Computed values

monoclinic BiMoO4 in C2/c / HSE06 / computed band gap: 0.00 eV